Computed values

When a sheet of WVTe4 is calculated with BLYP, the DOS near E_F (about ±0.2 eV) is 0.543 states/eV per atom, the spin polarisation of the electronic states near the Fermi level is -21.65 % and the largest local spin magnetic moment μ_spin is 0.474 μ_B. We ran PBE on LaRh3B [Pm-3m] and found that its DOS near E_F (about ±0.2 eV) is 0.738 states/eV per atom, its direction-averaged Drude plasma frequency is 3.981 eV and its orientation-averaged ρλ product is 11.98 10⁻¹⁶ Ω m². We ran SCAN on CoAg [P4/mmm, #123] and found that its DOS near E_F (about ±0.2 eV) is 0.384 states/eV per atom, its spin polarisation of the electronic states near the Fermi level is -37.13 % and its largest local spin magnetic moment μ_spin is 2.011 μ_B. We ran WC on orthorhombic CrB and found that its DOS near E_F (about ±0.2 eV) is 0.673 states/eV per atom and its average Fermi velocity is 3.373 10⁵ m/s. When FeCo2Ni2 [I4/mmm, #139] is calculated with TPSS, the DOS near E_F (about ±0.2 eV) is 1.091 states/eV per atom, the spin polarisation of the electronic states near the Fermi level is -70.42 % and the largest local spin magnetic moment μ_spin is 2.605 μ_B. We ran PBE on NbW4 [Fmmm, #69] and found that its DOS near E_F (about ±0.2 eV) is 0.406 states/eV per atom. When NbHfO4 [Cmmm, #65] is calculated with r2SCAN, the DOS near E_F (about ±0.2 eV) is 0.432 states/eV per atom. When MnFe [Pm-3m, #221] is calculated with LDA, the DOS near E_F (about ±0.2 eV) is 1.195 states/eV per atom, the average Fermi velocity is 2.976 10⁵ m/s, the spin polarisation of the electronic states near the Fermi level is 51.91 % and the largest local spin magnetic moment μ_spin is 1.616 μ_B. We ran PBEsol on HfNb4N5 [I4/mmm, #139] (under 12 GPa pressure) and found that its DOS near E_F (about ±0.2 eV) is 0.365 states/eV per atom. We ran WC on SrRu2As2 [I4/mmm, #139] and found that its DOS near E_F (about ±0.2 eV) is 0.344 states/eV per atom. We ran PBEsol on PtCuOSe [R3m, #160] ((10-10)-plane biaxial strain: -1%) and found that its DOS near E_F (about ±0.2 eV) is 0.616 states/eV per atom, its E(ε) − E(0) is 1.244 meV atom⁻¹ and its average in-plane stress (tensile positive) is -1.459 GPa. When D022 VPt3 [I4/mmm] (-3% uniaxial strain along [110], other dimensions held) is calculated with PBE, the DOS near E_F (about ±0.2 eV) is 0.882 states/eV per atom, the average Fermi velocity is 3.298 10⁵ m/s, the spin polarisation of the electronic states near the Fermi level is 25.67 % and the largest local spin magnetic moment μ_spin is 0.522 μ_B. Experiment gives unstrained VPt3 (phase not stated) an ordered moment of 1 μB (for V, 1.7 K, atomically ordered).